Simulation summary

CH3Cl adsorbed on Si/Ti-terminated C54-TiSi2(131) (axes a < b < c) / rev-vdW-DF2 (remark: this method missed its lab check on binding energies) / free energy of adsorption with harmonic vibrational contributions at 200 °C and 10 Pa 0.17 eV / free energy of adsorption with harmonic vibrational contributions at 300 °C and 10 Pa 0.39 eV / free energy of adsorption with harmonic vibrational contributions at 400 °C and 10 Pa 0.61 eV
AlH3(N(CH3)3)(ads) on Mo(110) / RPBE//rev-vdW-DF2 (remark: the same calculation in rev-vdW-DF2 missed its lab check on binding energies; some starts fell apart, so it may be short-lived) / free energy of adsorption with harmonic vibrational contributions at 200 °C and 10 Pa -1.26 eV / free energy of adsorption with harmonic vibrational contributions at 300 °C and 10 Pa -0.99 eV / free energy of adsorption with harmonic vibrational contributions at 400 °C and 10 Pa -0.73 eV
Al(CH3)2F/Rh(111) / rev-vdW-DF2 (remark: this method missed its lab check on binding energies; some starts fell apart, so it may be short-lived) / free energy of adsorption with harmonic vibrational contributions at 200 °C and 10 Pa -0.61 eV / free energy of adsorption with harmonic vibrational contributions at 300 °C and 10 Pa -0.34 eV / free energy of adsorption with harmonic vibrational contributions at 400 °C and 10 Pa -0.07 eV
SiBr2(CH3)2/W(110) / optB88-vdW//rev-vdW-DF2 (remark: the same calculation in rev-vdW-DF2 missed its lab check on binding energies) / free energy of adsorption with harmonic vibrational contributions at 200 °C and 10 Pa 0.32 eV / free energy of adsorption with harmonic vibrational contributions at 300 °C and 10 Pa 0.57 eV / free energy of adsorption with harmonic vibrational contributions at 400 °C and 10 Pa 0.82 eV
CH3CH2CH2CH3/Ru(10-15) / r²SCAN+rVV10//rev-vdW-DF2 (remark: the same calculation in rev-vdW-DF2 missed its lab check on binding energies) / free energy of adsorption with harmonic vibrational contributions at 200 °C and 10 Pa 0.08 eV / free energy of adsorption with harmonic vibrational contributions at 300 °C and 10 Pa 0.32 eV / free energy of adsorption with harmonic vibrational contributions at 400 °C and 10 Pa 0.56 eV
AlH(CH3)Br adsorbed on Al-terminated γ-TiAl(110) / RPBE//rev-vdW-DF2 (remark: the same calculation in rev-vdW-DF2 missed its lab check on binding energies; some starts fell apart, so it may be short-lived) / free energy of adsorption with harmonic vibrational contributions at 200 °C and 10 Pa 0.15 eV / free energy of adsorption with harmonic vibrational contributions at 300 °C and 10 Pa 0.42 eV / free energy of adsorption with harmonic vibrational contributions at 400 °C and 10 Pa 0.69 eV
CH3CCH adsorbed on Mo/Si-terminated tetragonal MoSi2(110) / RPBE//rev-vdW-DF2 (remark: the same calculation in rev-vdW-DF2 missed its lab check on binding energies) / free energy of adsorption with harmonic vibrational contributions at 200 °C and 10 Pa -0.68 eV / free energy of adsorption with harmonic vibrational contributions at 300 °C and 10 Pa -0.40 eV / free energy of adsorption with harmonic vibrational contributions at 400 °C and 10 Pa -0.12 eV
Zn(C2H5)2 adsorbed on Ir(111) / r²SCAN+rVV10//rev-vdW-DF2 (remark: the same calculation in rev-vdW-DF2 missed its lab check on binding energies; some starts fell apart, so it may be short-lived) / free energy of adsorption with harmonic vibrational contributions at 200 °C and 10 Pa -1.12 eV / free energy of adsorption with harmonic vibrational contributions at 300 °C and 10 Pa -0.83 eV / free energy of adsorption with harmonic vibrational contributions at 400 °C and 10 Pa -0.54 eV
AlCpI2 adsorbed on Al-terminated θ-CuAl2(001) / RPBE//rev-vdW-DF2 (remark: the same calculation in rev-vdW-DF2 missed its lab check on binding energies; an adsorbate has partly split) / free energy of adsorption with harmonic vibrational contributions at 200 °C and 10 Pa 0.27 eV / free energy of adsorption with harmonic vibrational contributions at 300 °C and 10 Pa 0.54 eV / free energy of adsorption with harmonic vibrational contributions at 400 °C and 10 Pa 0.79 eV